{"formula": "orthorhombic YAl₃N₄", "sg": "Pmm2", "xc": "RPA@r²SCAN", "E_form [eV atom⁻¹]": -1.4}
{"formula": "wurtzite BeS", "xc": "r²SCAN+D3(BJ)", "E_form [eV atom⁻¹]": -1.3, "experimental value": "BeS (sphalerite, F-43m): formation enthalpy -56.1 kcal/mol (powder)"}
{"formula": "hexagonal TiIrSi", "sg": "P6̄2m", "xc": "DFT (PBEsol)", "E_form [eV atom⁻¹]": -1.0}
{"formula": "orthorhombic Na₃SrCa₂AsSb₂", "sg": "Amm2", "xc": "HSE06 hybrid DFT", "E_form [eV atom⁻¹]": -0.9}
{"formula": "rhombohedral Ga₃Al₂P₃Sb₂", "sg": "R3m", "xc": "HSE06 hybrid DFT", "remark": "doubtful: it includes the strain energy of another functional's geometry", "E_form [eV atom⁻¹]": -0.4}
{"formula": "trigonal TePI", "sg": "P3m1", "xc": "r²SCAN+rVV10", "E_form [eV atom⁻¹]": -0.1}
{"formula": "orthorhombic Sr₄ZnCd", "sg": "Cmmm", "xc": "DFT (PBEsol)", "E_form [eV atom⁻¹]": -0.2}
{"formula": "monoclinic WPt₂Se₄Te₂", "sg": "C2/m", "xc": "HSE06 hybrid DFT", "remark": "doubtful: it includes the strain energy of another functional's geometry", "E_form [eV atom⁻¹]": -0.2}
{"formula": "trigonal BaLaAg₂Sn₂", "sg": "P3̄m1", "xc": "HSE06 hybrid DFT", "remark": "doubtful: it includes the strain energy of another functional's geometry", "E_form [eV atom⁻¹]": -0.6}
{"formula": "orthorhombic InSc₂Al₂N₅", "sg": "Imm2", "xc": "DFT-LDA", "remark": "doubtful: it includes the strain energy of another functional's geometry", "E_form [eV atom⁻¹]": -1.5}
{"formula": "TaRhPt", "sg": "Imm2", "xc": "AM05", "E_form [eV atom⁻¹]": -0.6}
{"formula": "monoclinic InSbSe₃", "sg": "P2₁/m", "xc": "HSE06+D3(BJ)", "E_form [eV atom⁻¹]": -0.5}
{"formula": "Pt5Ag3", "sg": "Cmmm", "xc": "AM05", "remark": "doubtful: it includes the strain energy of another functional's geometry", "E_form [eV atom⁻¹]": 0.1}
{"formula": "tetragonal Ni₂As", "sg": "P4/nmm", "xc": "rMS-RPBEl", "remark": "doubtful: it includes the strain energy of another functional's geometry", "E_form [eV atom⁻¹]": -0.2}
{"formula": "monoclinic Ag₂HgSiTe₂Se₂", "sg": "Pc", "xc": "DFT-LDA", "remark": "doubtful: it includes the strain energy of another functional's geometry", "E_form [eV atom⁻¹]": -0.1}
{"formula": "tetragonal Al₆PAs₅", "sg": "P4̄m2", "xc": "PET-OMat-S (machine-learned potential)", "E_form [eV atom⁻¹]": -0.5}
{"formula": "orthorhombic ZrTi₂Si₆", "sg": "C222", "xc": "WC", "E_form [eV atom⁻¹]": -0.6}
{"formula": "orthorhombic K₃RbCl₄F₄", "sg": "Amm2", "xc": "MS0", "E_form [eV atom⁻¹]": -1.9}
{"formula": "rhombohedral CaPdCuZn", "sg": "R3m", "xc": "WC", "E_form [eV atom⁻¹]": -0.4}
{"formula": "monoclinic AgAu₃Br₃I", "sg": "Cm", "xc": "mBEEF", "E_form [eV atom⁻¹]": -0.3}
{"formula": "tetragonal Ba₂TaSnO₆", "sg": "P4/mmm", "xc": "HSE06 hybrid DFT", "E_form [eV atom⁻¹]": -2.6}
{"formula": "triclinic CaTlSbBr₃Cl₃", "sg": "P1", "xc": "DFT-LDA", "remark": "doubtful: it includes the strain energy of another functional's geometry", "E_form [eV atom⁻¹]": -1.5}
{"formula": "weberite-type Y₃TaO₇", "sg": "C222₁", "xc": "DFT (PBEsol)", "E_form [eV atom⁻¹]": -3.5}
{"formula": "orthorhombic Ag₂CuAl", "sg": "Pmmm", "xc": "TM", "E_form [eV atom⁻¹]": 0.0}
{"formula": "orthorhombic Mg₂Cd₃S₂Te₃", "sg": "Imm2", "xc": "DFT-LDA", "remark": "doubtful: it includes the strain energy of another functional's geometry", "E_form [eV atom⁻¹]": -0.7}
{"formula": "monoclinic Al₂Ir", "sg": "C2/m", "xc": "PET-OMat-S (machine-learned potential)", "E_form [eV atom⁻¹]": -0.6}
{"formula": "orthorhombic Rb₂K₃LiO₂Te", "sg": "Pmm2", "xc": "HSE06 hybrid DFT", "remark": "doubtful: it includes the strain energy of another functional's geometry", "E_form [eV atom⁻¹]": -1.2}
{"formula": "orthorhombic TiV₂C₂", "sg": "Immm", "xc": "r²SCAN+SOC", "E_form [eV atom⁻¹]": -0.8}
{"formula": "trigonal Ga₂AlPAs₂", "sg": "P3m1", "xc": "PET-OMat-S (machine-learned potential)", "E_form [eV atom⁻¹]": -0.4}
{"formula": "trigonal SrH₂CdO₂Cl₂", "sg": "P3m1", "xc": "r2SCAN meta-GGA", "E_form [eV atom⁻¹]": -1.8}
{"formula": "monoclinic AgGaS₂", "sg": "Cc", "xc": "DFT (PBEsol)", "remark": "doubtful: it relaxed to a cell whose proportions differ from the given one's by over 8%", "E_form [eV atom⁻¹]": -0.5, "experimental value": "AgGaS2 (I-42d): formation enthalpy -302.8 kJ/mol (298 K, EMF)"}
{"formula": "NaLi2F3", "sg": "Immm", "xc": "RPA@r²SCAN", "E_form [eV atom⁻¹]": -3.1}